Calculated properties

1. PdAgO2 (space group C2/m), (100) surface, 11.5 Å film: WC VBM depth below vacuum 4.04 eV
2. CuInS2 (copper indium disulfide) (space group Pnma), (100) surface, thickness t = 19.2 Å: PBEsol surface energy 0.42 J m-2
3. Mg2Ga2Al3 (100) surface (space group C2/m), thickness t = 4.7 Å: r²SCAN+D3(BJ) work function φ 4.10 eV
4. HoPtSi (space group Pnma): TASK DOS near EF (about ±0.4 eV) 0.812 states/eV per atom, spin polarisation of the electronic states near the Fermi level -57.25 %, largest atomic spin magnetic moment 3.799 μB
5. Pt4Ni4Ga (space group I4/mmm), (100) surface, 7.8 Å film: PBEsol+DMFT largest local d moment surviving at long times in the paramagnet 0.570 μB, instantaneous d-shell moment (maximum over sites) 1.045 μB, quasiparticle mass renormalization 2.002
6. TaNbV2O6 (space group R3), W incorporated on the vanadium sublattice (site 1 of 2), 1 of 8 replaced: r2SCAN substitution energy E_sub 3.19 eV
7. Hf2Zr3C2N3 (space group Cm), neutral vacancy on the Zr sublattice (next to 3 C and 3 N), 30-atom host supercell, chemical potentials taken from the elemental phases: r²SCAN-L (remark: doubtful: it includes the strain energy of another functional's geometry) defect formation energy 5.01 eV
8. SnGe7 (space group Imm2): r2SCAN length of lattice vector a 4.084 Å, b lattice parameter 26.85 Å, c 7.089 Å
9. MoAlN2 (space group P3m1), C incorporated on the N sublattice (next to 3 Al and 1 Mo), 12.5% C doping: r²SCAN+SOC DOS near EF (about ±0.4 eV) 0.550 states/eV per atom
10. scheelite-type BaWO4 (space group I41/a), Gd substituting for W, 1 in 4: HSE06 calculated largest gap near EF 2.441 eV, calculated ε(lowest unoccupied) − ε(highest occupied) 1.264 eV, total spin magnetic moment of the cell 4 μB, largest atomic spin magnetic moment 6.791 μB
11. La2PtAl6Si4 (space group R-3m), (10-11) surface, 10.8 Å film: r2SCAN mean nearest-neighbor separation 2.562 Å, separation of the film's two opposite outermost atomic planes 9.950 Å, minimum nearest-neighbour distance 2.393 Å
12. BeHg5Te6 (space group Cm): HSE06 calculated largest gap near EF 0.473 eV, calculated ε(lowest unoccupied) − ε(highest occupied) 0.473 eV